Calculated properties

We ran transition-state theory on rev-vdW-DF2//r2SCAN+rVV10 on the reaction HfCp(NMe2)3 → Hf(C5H5)(NMe2)2* + NMe2* (HfCp(NMe2)3 = (cyclopentadienyl)tris(dimethylamido)hafnium) at a full inhibitor layer of butylphosphonic acid (bound by BuPO3H2 → PC4H10O3* + ½ H2; 5.4 per nm²) on bare W(110) slab (in-plane cell area 1.48 nm², pressure of the gas 10 Pa) (remark: not checked against measurements; a surface atom is drawn up, over an unknown barrier; from a constrained structure, not a true saddle; with estimated vibrations) and found that its log10 k_fwd (k_fwd in s⁻¹, adsorbed reactant) at 250 °C is -86.3.